HfPt6Si6 [P6/mmm, no. 191] by DFT-LDA (remark: doubtful) => density of states within about 0.4 eV of the Fermi level 0.467 states/eV per atom